Simulation summary

When GaB3P4 in Amm2 is calculated with PBEsol+D3 (remark: doubtful: it includes the strain energy of another functional's geometry), the enthalpy of mixing ΔH_mix from the P42/mnm end members GaP and BP is 198.9 meV/atom.